First-principles data

CdLi₂GeO₄ (Pmn2₁, no. 31) by DFT-r2SCAN => thermal pressure at 300 K (a) 2.5 MPa/K, thermal pressure at 300 K (b) 2.2 MPa/K, thermal pressure at 300 K (c) 2.1 MPa/K